DFT results

L12 MnNi3 (Pm-3m) / HSE12s / net magnetic moment 1.6 μB per atom [lab value: saturation moment per atom 1.02 μB (atomically ordered)]
AgAuTi (I4mm) / LDA+SOC / net magnetic moment 0.1 μB per atom